{"compound": "BaMg2Ti2O7", "space_group": "Imm2", "method": "r²SCAN", "volume per atom [Å3/atom]": 11}